{"compound": "C5H13Cl3N2Mg", "space_group": "P21", "method": "SevenNet-0+D3(BJ) (machine-learned potential)", "lowest optical phonon at the zone centre (negative if imaginary) [cm⁻¹]": 36.45}
{"compound": "Ag2Ti3", "space_group": "I4/mmm", "method": "PET-OMat-S (machine-learned potential)", "lowest optical phonon at the zone centre (negative if imaginary) [cm⁻¹]": 114.2}
{"compound": "Ni7V", "space_group": "P-6m2", "method": "HSE06 hybrid DFT", "remark": "doubtful: a missing or small moment may come from starting with too little spin, or none", "lowest optical phonon at the zone centre (negative if imaginary) [cm⁻¹]": -32.27}
{"compound": "V2SiAs2S2", "space_group": "P-6m2", "method": "PET-MAD-S 1.6 (machine-learned potential)", "lowest optical phonon at the zone centre (negative if imaginary) [cm⁻¹]": -309.3}